Calculated properties

crystal; space group; functional; width of the hyperbolic frequency range [eV]; mean ε2 over 800–2500 nm (interband only, no Drude term)
Sc2Fe3Ir; P63/mmc; r2SCAN meta-GGA; 0.00; 50
PdPtAuAl; P4mm; r2SCAN meta-GGA; 0.00; 25
Ti2Co2CuAl5; P4/mbm; r2SCAN meta-GGA; 0.00; 46
Sr2Pd2Al; C2/c; r2SCAN meta-GGA; 0.00; 40
Y2ScZrO; P4/mmm; r2SCAN meta-GGA; 0.00; 37
Sc5Ni2Al4; Pbam; r2SCAN meta-GGA; 0.00; 34
Y3CuAu3; Imm2; r2SCAN meta-GGA; 0.00; 43
Ca2RhAl; R3m; r2SCAN+rVV10; 0.00; 17
Au5Zn7; C2/m; r2SCAN meta-GGA; 0.00; 54
Mg2Pd3Pt3; Pmmm; r2SCAN meta-GGA; 0.00; 36
CaNi2Cu10; Fmmm; r2SCAN meta-GGA; 0.00; 40
Ti2PtAu; P4/mmm; r2SCAN meta-GGA; 0.00; 35